Calculations on the Ba_Rb defect in RbKCa2Sb2 [P4mm] (1 in every 4 substituted) with DFT (PBEsol) yield a substitution energy of 0.05 eV.
Calculations on the Ge_Si defect (5-fold site) in La2VIr4Si3 [P-4m2] (1 in every 9 substituted) with DFT-LDA (remark: doubtful: it includes the strain energy of another functional's geometry) yield a substitution energy of 0.68 eV.
Calculations on the Ge_In defect (site 2 of 4) in In7P5As2 [I-4m2] (1 in every 14 substituted) with DFT (r2SCAN) (remark: doubtful) yield a substitution energy of 1.38 eV.
Calculations on the Pb_In defect in BaCa2Mg2In2 [R-3m] (1 in every 8 substituted) with DFT (PBEsol) yield a substitution energy of -0.50 eV.
Calculations on the Co_Cu defect in Ti4CuGaN2 [P-6m2] (1 in every 4 substituted) with GAM yield a substitution energy of 0.30 eV.
Calculations on the S_O defect in BaLu2O4 [I41/amd] (1 in every 16 substituted) with DFT (PBEsol) yield a substitution energy of 2.49 eV.
Calculations on Br substituting for Te (site 3 of 6) in CdZn3STe3 [Pm] (1 in 12) with DFT (r2SCAN) yield a substitution energy of 0.64 eV.
Calculations on the Zr_Ta defect in TaW7 [P-4m2] (1 in every 4 substituted) with DFT (r2SCAN) yield a substitution energy of 0.80 eV.
Calculations on the Ta_Y defect (next to 12 Cu, 1 Ga and 3 Y) in Y3Cu8Ga [Cm] (1 in every 9 substituted) with BEEF-vdW (remark: doubtful: it includes the strain energy of another functional's geometry) yield a substitution energy of 1.97 eV.
With hybrid DFT (HSE06), we obtain for the Sb_Pb defect (site 4 of 5) in Pb5SnSSe5 [P1] (1 in every 15 substituted) (remark: doubtful) a substitution energy of 1.39 eV.
With PET-OMAD-S (machine-learned potential), we obtain for the Pt_Pd defect in CaPdRuGe2 [I-4m2] (1 in every 5 substituted) a substitution energy of -0.20 eV.
With DFT (r2SCAN), we obtain for O substituting for N (next to 6 Mo) in NbMo2CrN4 [P3m1] (1 in 16) a substitution energy of -0.63 eV.
Calculations on Pd substituting for Co in Co2Al3Si [Fd-3m] (1 in 8) with DFT (r2SCAN) yield a substitution energy of 0.44 eV.
Calculations on the W_Co defect in L12 VCo3 (1 in every 24 substituted) with DFT (PBEsol) yield a substitution energy of 1.08 eV.
Calculations on the Ag_Ni defect in Li2NiCuO4 [P2/m] (1 in every 4 substituted) with DFT (r2SCAN) yield a substitution energy of 3.77 eV.
Calculations on the Re_Mo defect (site 1 of 3) in WMo3S6Te2 [P3m1] (1 in every 9 substituted) with DFT (r2SCAN) (remark: doubtful: it includes the strain energy of another functional's geometry) yield a substitution energy of 1.78 eV.